Simulation summary

| compound | symmetry | functional | result |
|---|---|---|---|
| Sc2Ir2Ga3 | C2/m | DFT (r2SCAN) | field gradient Vzz (Ir) 14.9 ×10²¹ V/m²; field gradient's asymmetry (Ir) 0.82 |
| Y2ZrIr2 | Immm | DFT (r2SCAN) | field gradient Vzz (Ir) 17.5 ×10²¹ V/m²; field gradient's asymmetry (Ir) 0.39; quadrupole coupling size (Ir) 346 MHz; highest NQR line (Ir) 177 MHz |
| Co3PtAl4 | P4/mmm | DFT (r2SCAN) | field gradient Vzz (Pt) 2.57 ×10²¹ V/m²; field gradient's asymmetry (Pt) 0.59 |
| HgZnSeS | R3m | r²SCAN+rVV10 | field gradient Vzz (Hg) -2.11 ×10²¹ V/m²; field gradient's asymmetry (Hg) 0.00; quadrupole coupling size (Hg) 19.7 MHz; highest NQR line (Hg) 9.86 MHz |
| Au2Zn3 | Fdd2 | DFT (r2SCAN) | field gradient Vzz (Au) -7.89 ×10²¹ V/m²; field gradient's asymmetry (Au) 0.15; quadrupole coupling size (Au) 104 MHz; highest NQR line (Au) 52.4 MHz |
| PtCuAu2 | P4/mmm | DFT (r2SCAN) | field gradient Vzz (Au) 10.3 ×10²¹ V/m²; field gradient's asymmetry (Au) 0.74; quadrupole coupling size (Au) 136 MHz; highest NQR line (Au) 74.3 MHz |
| La8IrPt3Te4 | R-3m | r²SCAN+rVV10 | field gradient Vzz (Ir) -4.59 ×10²¹ V/m²; field gradient's asymmetry (Ir) 0.00; quadrupole coupling size (Ir) 90.5 MHz; highest NQR line (Ir) 45.2 MHz; field gradient Vzz (Pt) -4.72 ×10²¹ V/m²; field gradient's asymmetry (Pt) 0.62 |
| BiIr2O6 | P-31m | DFT (r2SCAN) | field gradient Vzz (Ir) 6.69 ×10²¹ V/m²; field gradient's asymmetry (Ir) 0.00 |
| SrPdPtBi2 | P21/m | r²SCAN+rVV10 | field gradient Vzz (Pt) 12.2 ×10²¹ V/m²; field gradient's asymmetry (Pt) 0.88 |
| DyIr3B2 | P6/mmm | DFT (r2SCAN) | field gradient Vzz (Ir) 16.4 ×10²¹ V/m²; field gradient's asymmetry (Ir) 0.47; quadrupole coupling size (Ir) 323 MHz; highest NQR line (Ir) 167 MHz; field gradient Vzz (B) -0.31 ×10²¹ V/m² |
| Sr2SnIrO6 | P21/c | DFT (r2SCAN) | field gradient Vzz (Ir) -28.3 ×10²¹ V/m²; field gradient's asymmetry (Ir) 0.33; quadrupole coupling size (Ir) 559 MHz; highest NQR line (Ir) 285 MHz |
| Fe4Rh3Pt | Pmma | DFT (r2SCAN) | field gradient Vzz (Pt) 2.21 ×10²¹ V/m²; field gradient's asymmetry (Pt) 0.30 |
| La2YIr9 | R-3m | DFT (r2SCAN) | field gradient Vzz (La) -0.68 ×10²¹ V/m²; quadrupole coupling size (La) 3.38 MHz; highest NQR line (La) 0.724 MHz |
| Tc3Ir | P63/mmc | DFT (r2SCAN) | field gradient Vzz (Ir) -5.83 ×10²¹ V/m²; field gradient's asymmetry (Ir) 0.00 |
| PrPt2B2C | I4/mmm | DFT (r2SCAN) | field gradient Vzz (C) -2.61 ×10²¹ V/m² |
| Sc2Co3Ir | R-3m | DFT (r2SCAN) | field gradient Vzz (Ir) -29.9 ×10²¹ V/m²; field gradient's asymmetry (Ir) 0.00; quadrupole coupling size (Ir) 589 MHz; highest NQR line (Ir) 295 MHz |